{"formula": "Ba4I2PdSe", "sg": "P2/m", "case": "Se_Pd^×, relative to the pure elements, supercell of 32 atoms", "xc": "SOGGA", "remark": "doubtful: it includes the strain energy of another functional's geometry", "formation energy [eV]": -3.33}
{"formula": "Ga2RhSr6", "sg": "P31m", "case": "Vac_Sr^× (12-fold site), relative to the pure elements, supercell of 27 atoms", "xc": "BEEF-vdW", "remark": "doubtful: it includes the strain energy of another functional's geometry", "formation energy [eV]": 1.11}
{"formula": "CrCuGeS4", "sg": "C2/m", "case": "S_Ge^×, relative to the pure elements, supercell of 28 atoms", "xc": "SCAN+rVV10", "remark": "doubtful: it includes the strain energy of another functional's geometry", "formation energy [eV]": 2.43}
{"formula": "BiO2Zr2", "sg": "I4/mmm", "case": "Vac_Bi^×, relative to the pure elements, supercell of 25 atoms", "xc": "GGA-PBEsol", "formation energy [eV]": 2.39}
{"formula": "ZrBr2Cl", "sg": "Amm2", "case": "neutral Cl vacancy, 32-atom cell, from the pure elements", "xc": "SCAN+rVV10", "remark": "doubtful: it includes the strain energy of another functional's geometry", "formation energy [eV]": 4.54}
{"formula": "In4As3Sb", "sg": "P1", "case": "neutral O interstitial, 32-atom cell, from the pure elements", "xc": "MS0", "remark": "doubtful: it includes the strain energy of another functional's geometry", "formation energy [eV]": -1.02}
{"formula": "Ag4Ba2Bi3Sb", "sg": "P-4m2", "case": "Vac_Ba^×, relative to the pure elements, supercell of 30 atoms", "xc": "r²SCAN", "formation energy [eV]": 4.00}
{"formula": "InLa2Pt3Zn4", "sg": "P-4m2", "case": "Zn_Pt^× (8-fold site), relative to the pure elements, supercell of 30 atoms", "xc": "PET-MAD-S 1.6 (machine-learned potential)", "formation energy [eV]": 0.99}
{"formula": "LaAu6", "sg": "C2/c", "case": "neutral La vacancy, 28-atom cell, Au-rich", "xc": "MACE-MPA-0 (machine-learned potential)", "formation energy [eV]": 0.82}
{"formula": "Mg4Ta3MnN8", "sg": "R-3m", "case": "neutral Mg-on-Ta antisite, 32-atom cell, from the pure elements", "xc": "r2SCAN+rVV10", "remark": "doubtful: it includes the strain energy of another functional's geometry", "formation energy [eV]": 0.47}
{"formula": "Cu7Zn2", "sg": "P-62m", "case": "Zn_Cu^× (13-fold site), Zn-rich environment, 27 atoms per supercell", "xc": "r²SCAN", "formation energy [eV]": -0.13}
{"formula": "ordered Sn0.5GeSi1.5N4", "sg": "R3m", "case": "Ge_Si^×, relative to the pure elements, supercell of 28 atoms", "xc": "HSE", "remark": "doubtful: it includes the strain energy of another functional's geometry", "formation energy [eV]": 2.59}
{"formula": "Ba4O6Rh", "sg": "I4/mmm", "case": "Vac_O^× (next to 1 Rh), relative to the pure elements, supercell of 33 atoms", "xc": "HSE", "remark": "doubtful: it includes the strain energy of another functional's geometry", "formation energy [eV]": 1.29}
{"formula": "Hf3Ru4Ta", "sg": "P4/mmm", "case": "Vac_Ta^×, relative to the pure elements, supercell of 32 atoms", "xc": "SCAN+rVV10", "remark": "doubtful: it includes the strain energy of another functional's geometry", "formation energy [eV]": 1.91}
{"formula": "Bi2GeLa6Te3", "sg": "C2/m", "case": "Ge_Te^× (site 2 of 2), relative to the pure elements, supercell of 36 atoms", "xc": "SevenNet-0 (machine-learned potential)", "formation energy [eV]": 1.55}
{"formula": "KAlS2", "sg": "C2/c", "case": "neutral S vacancy, 32-atom cell, from the pure elements", "xc": "HSE", "remark": "doubtful: it includes the strain energy of another functional's geometry", "formation energy [eV]": 3.61}
{"formula": "S7SeTa3W", "sg": "Cm", "case": "Vac_Ta^× (site 3 of 3), relative to the pure elements, supercell of 36 atoms", "xc": "r2SCAN+rVV10", "formation energy [eV]": 6.03}
{"formula": "AgCu3In", "sg": "P-1", "case": "Vac_Cu^× (site 3 of 4), relative to the pure elements, supercell of 30 atoms", "xc": "r²SCAN", "formation energy [eV]": 0.59}
{"formula": "SrAl2Se2Te2", "sg": "Cccm", "case": "neutral Se-on-Te antisite, 28-atom cell, from the pure elements", "xc": "HSE", "remark": "doubtful: it includes the strain energy of another functional's geometry", "formation energy [eV]": -0.75}
{"formula": "CuPd6Pt", "sg": "P4/mmm", "case": "Vac_Cu^×, relative to the pure elements, supercell of 32 atoms", "xc": "GGA-PBEsol", "formation energy [eV]": 1.65}
{"formula": "Pd6Au5In", "sg": "Immm", "case": "neutral In-on-Pd antisite (next to 6 Au, 2 In and 4 Pd), 36-atom cell, from the pure elements", "xc": "SevenNet-0 (machine-learned potential)", "formation energy [eV]": -0.30}
{"formula": "LaNRhSi", "sg": "P4/nmm", "case": "La_Rh^×, relative to the pure elements, supercell of 32 atoms", "xc": "r²SCAN", "formation energy [eV]": 5.97}
{"formula": "Sn4S5Te3", "sg": "P3m1", "case": "neutral S vacancy (site 3 of 5), 36-atom cell, from the pure elements", "xc": "DFT-LDA", "remark": "doubtful: it includes the strain energy of another functional's geometry", "formation energy [eV]": 2.04}
{"formula": "TiRuO3", "sg": "R-3", "case": "neutral B interstitial, 40-atom cell, from the pure elements", "xc": "GGA-PBEsol", "formation energy [eV]": 1.45}